First-principles data

According to rev-vdW-DF2, Sb2ScBiSe3Te3 [Pm] has an energy of mixing from Sb2Sc2Se3Te3 and Sb2Bi2Se3Te3 in the R3m structure of 3.513 meV/atom.